Simulation summary

Compound  Symmetry  Case  Theory  Result
InY₃Te₂  C2/m, no. 12  temperature: 300  Boltzmann equation in r2SCAN+rVV10  mean width of the phonons, as a share of their frequency, at 300 K by the Boltzmann equation in r2SCAN 0.65 %
W₅Ge₃  I4/mcm, no. 140  -  r2SCAN, from the Fermi surface  mean plasma frequency 3.28 eV
Nb₃Ba₅O₁₃  P6₃/m, no. 176  -  r2SCAN  shear modulus 23 GPa; Young's modulus 61 GPa
Ni₃TlO₆  C2/m, no. 12  -  r2SCAN with the gap of HSE06, with independent particles  film's extinction coefficient k at 365 nm 1.13; film's refractive index n at 365 nm 3.15